{"formula": "ordered Sn0.5Ge0.5Se", "case": "atomically thin sheet, uniaxially strained by -1% along a shortest lattice vector", "xc": "HSE06", "remark": "doubtful: the k-points may have missed a band edge, or a crossing of bands", "calculated direct band gap [eV]": 1.714}
{"formula": "WO3", "sg": "P4/nmm", "lab value": "WO3 (P21/c): smallest direct gap 3.5 eV (direct optical gap, photoelectrochemical)", "xc": "RPBE", "calculated direct band gap [eV]": 0.614}